- Al5BN4P2 in P3m1, substitutional S on the P site (3-fold site), 1/8 substitution: PBE+D3 (remark: doubtful: it includes the strain energy of another functional's geometry) substitution energy 0.9 eV
- ordered Mg0.5Zn0.5O in R-3m, substitutional Cl on the O site, 1/14 substitution: DFT (LDA) (remark: doubtful: it includes the strain energy of another functional's geometry) substitution energy 5.3 eV
- WGeSi in I4mm, Al substituting for Ge, 1 in 9: AM05 (remark: doubtful: it includes the strain energy of another functional's geometry) substitution energy -0.5 eV
- hexagonal cesium cadmium tribromide, substitutional Sb on the Cd site, 1/6 substitution: DFT-PBEsol substitution energy 2.6 eV
- D022 titanium trialuminide, substitutional Ge on the Al site (site 2 of 2), 1/27 substitution: DFT-PBEsol substitution energy -0.2 eV
- chromium platinum selenide (CrPtSe4) in P-3m1, substitutional Sb on the Se site (next to 3 Cr), 1/16 substitution: rev-vdW-DF2 substitution energy 0.9 eV
- SnGe2N4 in Imma, substitutional C on the N site (next to 3 Ge and 1 Sn), 1/16 substitution: DFT (r2SCAN) (remark: doubtful: it includes the strain energy of another functional's geometry) substitution energy 3.0 eV
- WMoS2Te2 in P-6m2, Al substituting for Mo, 1 in 4: optB88-vdW substitution energy 1.4 eV
- hafnium titanium niobium nitride (Hf2TiNb3N6) in P3m1, substitutional S on the N site (site 1 of 6), 1/24 substitution: PET-OMAD-S (machine-learned potential) substitution energy 2.9 eV
- GeHfO4 in P63mc, substitutional Ga on the Ge site, 1/6 substitution: DFT-PBE substitution energy 2.2 eV
- CdZnSSe in P3m1, P substituting for Se (next to 1 Cd and 3 Zn), 1 in 8: DFT (LDA) substitution energy 1.7 eV
- Pt2GeSi in Pmc21, Ga substituting for Ge, 1 in 8: DFT (LDA) substitution energy -0.7 eV
- ordered Ta0.8Nb0.2N in P-6m2, substitutional Mo on the Nb site, 1/4 substitution: SevenNet-0 (machine-learned potential) substitution energy 1.6 eV
- Nb2TaCN2 in I4mm, P substituting for N (next to 2 Nb and 4 Ta), 1 in 10: MACE-MPA-0 (machine-learned potential) substitution energy 1.2 eV
- Mg-Al compound MgAl4 in P-1, substitutional Pb on the Mg site, 1/7 substitution: DFT-PBEsol substitution energy 0.8 eV
- Zn-Al compound Zn3Al5 in P2/m, substitutional Mg on the Zn site (next to 8 Al and 4 Zn), 1/12 substitution: DFT (r2SCAN) (remark: doubtful) substitution energy -0.1 eV
- Y2TaNbO8 in C2, N substituting for O (site 1 of 4), 1 in 16: DFT (r2SCAN) substitution energy 5.4 eV
- yttrium orthotantalate (YTaO4) in P21, substitutional N on the O site (next to 3 O, 2 Ta and 2 Y), 1/16 substitution: RPBE substitution energy 4.6 eV
- TaWS4 in P-3m1, Sc substituting for Ta, 1 in 6: PET-OMAD-S (machine-learned potential) (remark: doubtful: it includes the strain energy of another functional's geometry) substitution energy -0.1 eV
- ScSi2NbO8 in I-4m2, substitutional Ta on the Nb site, 1/4 substitution: DFT (r2SCAN) substitution energy -0.7 eV
- ordered Ge2.5Si0.5N4 in Pm, substitutional S on the N site (site 2 of 8), 1/16 substitution: DFT-PBE (remark: doubtful: it includes the strain energy of another functional's geometry) substitution energy 2.5 eV
- La6In2CO in P4/mmm, substitutional Se on the O site, 1/4 substitution: DFT-PBE substitution energy 3.2 eV
- NbWSe2Te2 in P3m1, V substituting for W, 1 in 4: PET-OMat-S (machine-learned potential) (remark: doubtful: it includes the strain energy of another functional's geometry) substitution energy -0.7 eV
- ScGaAlInO6 in R3, substitutional Si on the Al site, 1/4 substitution: MACE-MPA-0 (machine-learned potential) substitution energy 1.2 eV